the rubidium potassium sodium chloride Rb₃K₄NaCl₈ in R3̄m, No. 166 was studied in HSE06, where its theoretical SOC-corrected band gap equals 6.29 eV. Within r2SCAN, intermetallic Ca₂AgIn₅ in I4/mmm, No. 139 is found to have an ωp of 5.93 eV, a vF,rms of 8.35 ×10⁵ m/s, a bulk resistivity × electron mean free path of 12.6 ×10⁻¹⁶ Ω m², a smallest intraband plasma frequency of 5.54 eV, a highest plasma frequency ωp in any direction of 6.12 eV and a product of resistivity and electron mean free path along the most favourable axis of 11.9 ×10⁻¹⁶ Ω m². Within r2SCAN, intermetallic Co₇Ni₃ in Amm2, No. 38 is found to have a net magnetization of 1.5 Bohr magnetons per atom. When Nb2O5 (B, C2/c) is measured, the refractive index is 2.64 (at 632.8 nm). Within r2SCAN shifted to the HSE06 gap, the niobium oxide Nb₂O₅ in P1̄, No. 2 is found to have a static refractive index n(0) of 2.20, a high-frequency dielectric constant ε∞ of 4.84, an index of refraction at 589 nm of 2.28, an optical anisotropy Δn in the long-wavelength limit of 0.059, a birefringence Δn at 589 nm of 0.062 and an Abbe's number of 20. Within r2SCAN+rVV10, C₂₆H₃₂Cd₂N₆O₁₂ in P1̄, No. 2 is found to have an elastic constant C11 of 19.5 GPa, an elastic constant C12 of 14.9 GPa, an elastic constant C13 of 8.8 GPa, an elastic constant C22 of 46.5 GPa, an elastic constant C23 of 17.5 GPa and an elastic constant C33 of 39.6 GPa. the manganese cobalt silicide Mn₂Co₃Si in Cmmm, No. 65 was studied in r2SCAN, where its G equals 124 GPa, its E-modulus equals 310 GPa, its Poisson ratio equals 0.25, its mass density equals 7.81 g cm⁻³, its bulk modulus equals 210 GPa and its universal elastic anisotropy (AU) equals 0.50. Within r2SCAN, the strontium bismuth titanium oxide SrBi₇Ti₆O₂₄ in P1, No. 1 is found to have a V/N of 13 Å^3/atom. Within r2SCAN+U, K2CoPt2O6 in C2/m is found to have a depth of the other spin channel's band edge below the valence band maximum of 0.07 eV and an opposite-spin conduction band edge above the CBM of 0.00 eV.